D022-TiGa3 (100) surface, 5.6 Å film | PET-OMat-S (machine-learned potential) | γ_surf 1.3 J m-2
NbWTe3S, nanosheet | PW91 (remark: doubtful: it includes the strain energy of another functional's geometry) | mixing energy relative to isostructural NbWS4 and NbWTe4 sheets 30.17 meV atom⁻¹
Cr3Si (space group Pm-3n), neutral Si-on-Cr antisite, 32-atom cell, Si-rich | PBE | defect formation energy 0.5 eV
Cs2GeCl6 (111) surface (space group Fm-3m), 22.8 Å film | LDA | γ_surf 0.1 J m-2